crystal	space group	case	functional	remark	result
breaking of the Si–C bond in Si(OH)3-C(SiH3)3 (model cluster for SiC or SiCO) by aqueous HF	-	3 extra explicit H2O, [etchant] = 1 M, associative pathway	ωB97M-V/C-PCM//B3LYP-D4	this method missed its lab check; the change with temperature is unreliable; rough, as its top isn't a saddle	lg(k/s⁻¹) per bond from Eyring theory at 80 °C and c(etchant) = 1 mol/L -6.8
intermetallic Al2Ti	No. 65	native aluminum interstitial, with lattice parameters ordered a < b	PBEsol + transition-state theory with r2SCAN vibrations	the same calculation in r2SCAN missed its lab check on diffusion in compounds; the barrier is too low for transition-state theory	lg D of the migrating defect in the [001] direction (c axis), D in cm² s⁻¹, 300 °C -3.1
SiMeCl3 adsorbed on hydroxylated α-Al2O3(0001), with 15.3 bridging OH per nm²	-	molecular adsorbate, areal density 0.73 nm⁻²	r2SCAN+rVV10	not checked against measurements	adsorption energy (negative if bound) -0.53 eV
bare β-Ga2O3(010)	-	surface Ga atom (bonded to 3 O, and to Cl of the adsorbate; 0.1 Å above the adsorbate-free surface's top heavy atom; one of 2 alike) beside the adsorbed product of the step HfCl4 → HfCl3* + Cl*, coverage 0.73 per nm²	PBEsol ΔSCF on r2SCAN+rVV10 geometries	its lab check passed, but had no case like this; the surface is metastable, as it has a lower form; its calibration, in a metal, may not carry over; the product may have lower forms	Ga 2p3/2 binding energy (referenced to the vacuum level of the adsorbate-free surface, calibrated to one measured line) 1123.07 eV
Cu	No. 225	Bi_Cu at the (111) CTB	r²SCAN	this method missed its lab check	Δγ per 1% of sites (dilute random solution estimate) -4.9 mJ/m²
dissociative attachment process e + CoClBr → Br + CoCl⁻ in the gas phase	-	-	r2SCAN-D4//ωB97X-D3(BJ)	not checked against measurements	thermochemical reaction threshold ΔE(0 K) 2.23 eV
gaseous GaCpCl2	-	name: dichloro(cyclopentadienyl)gallium	ωB97X-D3(BJ)	-	Hirshfeld charge on Ga 0.48 e; total Hirshfeld charge of the cyclopentadienyl group -0.03 e; lowest Hirshfeld partial charge on any Cl atom -0.23 e; most positive Cl net atomic charge by Hirshfeld partitioning -0.21 e
W(C2H5)Cl4 adsorbed on W(110)	-	-	optB88-vdW//rev-vdW-DF2	the same calculation in rev-vdW-DF2 missed its lab check; some starts fell apart, so it may be short-lived	formation energy relative to W(s), CH4(g), HCl(g) and H2(g) -4.45 eV